DFT results

formula & space group & system & theory & remark & result \\
\hline
Cu1 Sr1 & No. 166 & - & HSE & - & electronic density of states near the Fermi level (within about 0.2 eV) 0.399 states/eV per atom \\
Ir1 Pd7 & No. 225 & - & vdW-DF-C09 & - & electronic density of states near the Fermi level (within about 0.2 eV) 1.723 states/eV per atom \\
Ge1 Ta1 Ti1 & No. 189 & constrained to the ZrTiGe lattice & HISS & doubtful: the average over energy may be far from the value at the Fermi level itself, and can even change the other way & electronic density of states near the Fermi level (within about 0.2 eV) 0.461 states/eV per atom \\
Nb3 Rh1 & No. 225 & - & WC & - & electronic density of states near the Fermi level (within about 0.2 eV) 0.660 states/eV per atom; mean carrier speed at the Fermi energy 3.646 10⁵ m/s \\
Rh2 Si2 Zn1 & No. 127 & - & r²SCAN & - & electronic density of states near the Fermi level (within about 0.2 eV) 0.386 states/eV per atom \\
Co1 N2 Si1 & No. 194 & - & vdW-DF2 & - & electronic density of states near the Fermi level (within about 0.2 eV) 0.749 states/eV per atom; Hill shear modulus 90.72 GPa; Hill-averaged Young's modulus 230.7 GPa; elastic constant C11 218.7 GPa; elastic constant C12 81.29 GPa; elastic constant C13 130.7 GPa \\
YAuZnAl2 & I4mm & - & LDA & - & electronic density of states near the Fermi level (within about 0.2 eV) 0.393 states/eV per atom \\
Ag1 Hg1 Mg2 Zn2 & No. 12 & +2.25% (001) biaxial strain & GGA-PBEsol & - & electronic density of states near the Fermi level (within about 0.2 eV) 0.279 states/eV per atom; ⟨σ∥⟩ (tension positive) 3.107 GPa \\